Simulation summary

| Crystal | Space group | Theory | Formation energy [eV per atom] |
|---|---|---|---|
| MgBe2PN | C2/m | PET-OMAD-S (machine-learned potential) | -0.59 |
| ordered Al<sub>1.5</sub>Ga<sub>0.5</sub>O<sub>3</sub> | Cm | DFT (PBEsol) | -2.81 |